Q: What does HSE06 give for interstitial Mg (Mg$_\text{i}$) in Ge?
A: The distance from the Mg atom to its nearest neighbour, Ge (charge +2) is 2.59 Å and the distance from the Mg atom to its nearest neighbour, Ge (charge +1) is 2.61 Å.